First-principles data

Calculations on a lone Y ad-atom on Pt(100) with r2SCAN+rVV10 yield a nearest Pt neighbor distance in the transition-state geometry of the most favorable hop of 2.50 Å, a height h at the TS of the most favorable hop, above the top atom of the clean surface of 2.00 Å, a q_Bader(TS), lowest-barrier hop of 1.68 e and an abs(ms) of the adatom from Hirshfeld partitioning, saddle point of the lowest-barrier hop of 0.00 Bohr magnetons.